Computed values

r2SCAN+rVV10 run on AlN(10-10), with one NH2 on each top Al and one H on each top N, reaction N-H* + AlMe2Cl → N-AlMeCl* + CH4 (first ligand exchange), 0.93 nm² cell finished: length of the newly formed Al-N bond in the product = 1.81 angstrom